Simulation summary

Ti4CN3 [Cmmm], +1% biaxial strain parallel to (100) by GFN1-xTB (tight binding) -> volume 9.5 Å³ per atom
CsW2P2 [I4/mmm] by PBE (remark: doubtful: it includes the strain energy of another functional's geometry) -> formation energy -0.25 eV per atom